Computed values

r2SCAN gives tetragonal Ca₄₇CrSn₁₆O₁₆ in I4/mmm, #139 (remark: the magnetic order is undecided) a total magnetic moment per atom of 0.05 μ_B/atom. r2SCAN+rVV10 predicts that monoclinic SrMg₆Zn₃ in C2/m, #12 has a total magnetic moment per atom of 0.00 μ_B/atom.